A-type La2O3, pair made of a Zr-for-La substitution and an O-site vacancy, charge -2, spin 3/2, on the O site with 4 La at a mean 2.39 Å, about C3v symmetry, nucleus: Zr with 3 O at 2.06 Å, part of the defect, 3.42 Å from the atom with the most spin | HSE06 | net spin on the atom (in its Voronoi cell) 0.328 electrons | net s spin on the atom (in its PAW sphere) -0.005 electrons | net p spin on the atom (in its PAW sphere) 0.005 electrons | net d spin on the atom (in its PAW sphere) 0.148 electrons | net f spin on the atom (in its PAW sphere) 0.001 electrons
4H-SiC, pair made of a Sc-for-Si substitution and a C interstitial, 4H polytype, charge -2, spin 1/2, on the quasi-cubic site of Si, about Cs symmetry, nucleus: Si with 5 C at 1.86 to 1.94 Å, 1.86 Å from the atom with the most spin | HSE06 | net spin on the atom (in its Voronoi cell) 0.014 electrons | net s spin on the atom (in its PAW sphere) -0.004 electrons | net p spin on the atom (in its PAW sphere) -0.005 electrons | net d spin on the atom (in its PAW sphere) 0.020 electrons
ZrHfO4 (Pc, monoclinic), W-for-Hf substitution, polar orthorhombic phase, Hf and Zr in alternate (001) planes, charge -1, spin 3/2, about C1 symmetry, nucleus: Hf with 7 O at 2.04 to 2.24 Å, 3.42 Å from the atom with the most spin | DD-PBE0 on HSE06 geometries | net spin on the atom (in its Voronoi cell) 0.006 electrons
zircon-type HfSiO4, pair made of a Si antisite on the Hf site and a Si antisite on the Hf site, charge +3, spin 3/2, about C1 symmetry, nucleus: Hf with 8 O at 2.04 to 2.33 Å, 4.05 Å from the atom with the most spin | PBEsol on HSE06 geometries | net spin on the atom (in its Voronoi cell) -0.017 electrons
monoclinic ZrO2 (P2_1/c, monoclinic), pair made of a Si-for-Zr substitution and a Si-for-Zr substitution, charge +1, spin 1/2, about C1 symmetry, nucleus: O with 2 Si at 1.66 to 1.88 Å and 1 Zr at 2.37 Å, 4.26 Å from the atom with the most spin | r²SCAN on HSE06 geometries | net spin on the atom (in its Voronoi cell) 0.026 electrons
zinc-blende GaAs, pair made of an O-for-As substitution and a Te-for-As substitution, charge +1, spin 1/2, about C1 symmetry, nucleus: Ga with 1 O at 1.97 Å, 2 As at 2.44 to 2.48 Å and 1 Te at 2.74 Å, 3.84 Å from the atom with the most spin | PBEsol on HSE06 geometries (remark: this charge is never the stable one) | net spin on the atom (in its Voronoi cell) 0.041 electrons
beta-Si3N4 (P63/m), P on Si's site next to Ti on Si's site, charge 0, spin 1/2, about C1 symmetry, nucleus: Si with 4 N at 1.68 to 1.76 Å, 2.99 Å from the atom with the most spin | DD-PBE0 on HSE06 geometries | net spin on the atom (in its Voronoi cell) 0.013 electrons
Ge-I, substitutional Hg impurity, at the measured lattice, charge -1, spin 1/2, about Cs symmetry, nucleus: Hg with 4 Ge at 2.50 to 2.59 Å, part of the defect, 2.59 Å from the atom with the most spin | DD-PBE0 on HSE06 geometries (remark: probably depends on the cell's size; sensitive to the k-mesh) | net spin on the atom (in its Voronoi cell) 0.083 electrons
monoclinic HfO2, pair made of a C-for-O substitution and a Nb-for-Hf substitution, charge +2, spin 1/2, on the O site with 3 Hf at a mean 2.08 Å, about C1 symmetry, nucleus: Nb with 6 O at 1.99 to 2.19 Å and 1 C at 2.02 Å, part of the defect, 2.02 Å from the atom with the most spin | DD-PBE0 on HSE06 geometries | net spin on the atom (in its Voronoi cell) 0.080 electrons
diamond cubic Si, pair made of a substitutional Pt impurity and a substitutional S impurity, charge 0, spin 1, about C3v symmetry, nucleus: Si with 4 Si at 2.36 Å, 7.7 Å from the atom with the most spin, mean of 6 alike | PBEsol on HSE06 geometries (remark: the ground state is unsure; a mean over unlike nuclei or directions; not a gapped ground state in this method; sensitive to the k-mesh) | net spin on the atom (in its Voronoi cell) 0.011 electrons
w-AlN, Hf-for-Al substitution, charge -1, spin 1, about Cs symmetry, nucleus: Hf with 5 N at 2.06 to 2.80 Å, part of the defect and with the most spin | PBEsol on HSE06 geometries (remark: the ground state is unsure) | net spin on the atom (in its Voronoi cell) 0.613 electrons
alpha-Al2O3 (R-3c, rhombohedral), Pd-for-Al substitution, charge -2, spin 1/2, about C1 symmetry, nucleus: Pd with 6 O at 2.07 to 2.43 Å, part of the defect and with the most spin | DD-PBE0 on HSE06 geometries | net spin on the atom (in its Voronoi cell) 0.811 electrons